crystal & case & method & remark & IR band intensity per simulation cell (electric field along the surface normal) [km/mol] \\
\hline
Si (001) (2×1 phase, H-capped elsewhere) & band of the bend of SiH bonded to Cl and two Si (the higher in wavenumber of 2 such; one mode per cell) at the reacting site before the step Cl* + H* → HCl(g) (with both atoms from the first of two neighbouring top atoms that aren't dimerised (SiH-Cl and SiH-H); each site atom also has an outer H), cell area 2.4 nm² & rev-vdW-DF2 & not checked against measurements & 15 \\
amorphous SiO2 with 4.1 OH per nm² & band of the C-C stretch of CH bonded to two C and Hf (the higher in wavenumber of 2 such; 2 modes per cell) at the reacting site before the step O-H* + O-Hf(C5H5)(NMe2)2* → (O)2Hf(C5H5)(NMe2)* + HNMe2 (earlier: HfCp(NMe2)3 binds at O-H and loses NMe2 as HNMe2), 1.5 nm² cell & GGA-PBEsol & not checked against measurements; one small patch, and a learned potential made the glass & 0.0 \\